compound & space group & system & functional & DOS within ~0.4 eV of E$_F$ [states/eV per atom] \\
\hline
Au4InSb & P2/c & neutral In-on-Sb antisite, 24-atom cell & GGA-PBEsol & 0.347 \\
AgPtNb$_6$ & #200 & lithium-for-silver substitution, substitution level 1/4 & HSE & 0.773 \\
Pd2InS3 & P-3m1 & - & r²SCAN & 0.426 \\
AlCuPt$_2$ & #123 & silicon-for-aluminum substitution, 25% Si doping & optB88-vdW & 0.224 \\